Calculations on the reaction [C7H7N]H* + Hf(NMe2)4 → [C7H7N]Hf(NMe2)3* + HNMe2 (Hf(NMe2)4 = tetrakis(dimethylamido)hafnium) at a full inhibitor layer of p-toluidine (bound by toluidine + OH* → C7H8N* + H2O; 4.2 per nm²) on amorphous HfO2 with 6.7 OH/nm² (surface cell area 1.19 nm², p = 10 Pa) with transition-state theory on rev-vdW-DF2//r²SCAN+rVV10 (remark: not checked against measurements; from a constrained structure, not a true saddle; one patch of a glass that a learned potential made; the final products' energy is unknown; with estimated vibrations) yield a log10 of the net rate per site in s⁻¹ at 150 °C, ignoring competing reactions of -59.1, a log10 of the net rate per site in s⁻¹ at 250 °C, ignoring competing reactions of -49.3 and a log10 of the net rate per site in s⁻¹ at 350 °C, ignoring competing reactions of -42.6.